Calculated properties

Within PBE, monoclinic InGaAl2O6 (space group Cm, No. 8) is found to have a me* of 0.28 mₑ. LaYTaNbO8 (space group P2) was studied in PBE, where its me* equals 2.16 mₑ.